| Compound | Case | Theory | Remark | Core-level Ir 4f7/2 binding energy (from the Fermi level, calibrated to one measured line) [eV] | Core-level Ir 4f7/2 binding-energy shift (relative to the substrate's own line) [eV] |
|---|---|---|---|---|---|
| bare Ir(111) | surface Ir atom (bonded to 9 Ir, and to B of the adsorbate; 0.1 Å above the adsorbate-free surface's top heavy atom) beside reacted BCl3 (split into BCl2 (on Ir) and Cl (on Ir)), coverage 0.98 per nm² | PBEsol ΔSCF on r²SCAN+rVV10 geometries | its lab check passed, but had no case like this; other products may be lower | 60.55 | -0.26 |